We ran r²SCAN on Ta at the Σ13 (510) symmetric tilt grain boundary about [001] in fcc Cu (solute coverage of one atom per 0.98 nm²) (remark: only its sign was checked against measurements) and found that its Rice-Wang change in the work of separation per solute atom (negative if embrittling) (solute at its most stable site on either fracture surface) is 0.76 eV and its change in the work of separation per area (solute at its most stable site on either fracture surface) is 0.12 J/m².
We ran r²SCAN on interstitial O at the Σ5 (310)[001] STGB in CaF2-type CoSi2 (solute coverage of one atom per 0.89 nm²) (remark: not checked against measurements; on the faces it's nearly two separate defects; the fracture surfaces are metastable; the host has moments that may be an artifact) and found that its Rice-Wang change in the work of separation per solute atom (negative if embrittling) (solute at its most stable site on either fracture surface) is -1.73 eV, its change in the work of separation per area (solute at its most stable site on either fracture surface) is -0.31 J/m² and its free-surface segregation energy from an interstitial site in bulk CoSi2 (negative if bound) (solute at its most stable site on either fracture surface) is -3.23 eV.